{"formula": "gas-phase reaction HfF(OH)3 → Hf(OH)3 + F", "xc": "a collision-limit estimate on r²SCAN-D4//PBE0-D3(BJ)", "remark": "not checked against measurements", "log10(k∞,max/s⁻¹) at 200 °C": -56.2, "log10(k∞,max/s⁻¹) at 300 °C": -43.5, "log10(k∞,max/s⁻¹) at 400 °C": -34.7}